Computed values

| Formula | Symmetry | Case | Method | Remark | Result |
|---|---|---|---|---|---|
| ordered SrHf0.5Ti0.5O3 | Pmm2 | +1% [010] uniaxial strain | GGA-PBEsol | - | longest center-to-vertex distance in the O coordination polyhedron 2.083 Å; average transverse strain -0.253 % |
| MgZnO2 | Pmmn | - | r²SCAN | - | longest center-to-vertex distance in the O coordination polyhedron 2.145 Å |
| IrMoO5 | Pmma | - | r²SCAN | - | longest center-to-vertex distance in the O coordination polyhedron 2.336 Å |
| InGaO3 | Cm | -1.2% [010] uniaxial strain | GGA-PBE | doubtful: the result may have an error that comes from the set-up or the analysis | longest center-to-vertex distance in the O coordination polyhedron 2.212 Å |
| Mg3CdZn2O6 | Cm | (001) biaxial strain, ε = -1% | GGA-PBE | - | longest center-to-vertex distance in the O coordination polyhedron 2.211 Å; (001) out-of-plane strain 1.069 % |
| BaSrTiSnO6 | Pmmm | 5 GPa | GGA-PBE | - | longest center-to-vertex distance in the O coordination polyhedron 2.062 Å; volume change -3.029 % |